DFT results

- gas-phase reaction LaCl2 → LaCl + Cl: ωB97M-V//PBE0-D3(BJ) (remark: not checked against measurements; spin-contaminated; a ground state's spin is unsure) bond dissociation enthalpy at 298 K 506.5 kJ/mol, Gibbs energy of reaction at 298 K and 1 bar 475 kJ/mol, Gibbs energy of reaction at 500 K and 1 bar 453 kJ/mol, Gibbs energy of reaction at 700 K and 1 bar 431 kJ/mol